## breakdown of Al(CH₃)Cl already adsorbed on molybdenum (110) into AlCl* and CH₃*
harmonic transition-state theory on RPBE//rev-vdW-DF2 results
log10 of the backward rate constant in s⁻¹ (300 °C, per site at unit coverages): 1.7